Compound  System  Functional  Remark  ¹⁷O quadrupolar coupling constant C_Q [MHz]  Asymmetry parameter of the nuclear quadrupole interaction
am-InGaZnO4  O atom (neighbours Ga at 1.85 Å (which has 4 O), In at 2.05 Å (5 O), Zn at 2.09 Å (5 O); 2.68 Å from the defect) at an O vacancy (charge +2; the missing O was bonded to 1 In, 1 Ga and 1 Zn; nearest metals Ga at 2.3 Å, In at 2.5 Å, Zn at 2.7 Å, Ga at 2.7 Å and Ga at 3.2 Å)  HSE06 on r2SCAN geometries  such values missed their lab check; a learned potential made the glass  6.17  0.42